Calculated properties

SevenNet-l3i5+D3(BJ) (machine-learned potential) gives GaSc4YN6 in P4mm (-1% uniaxial strain along [001]) a volume of 11.6 Å³ per atom.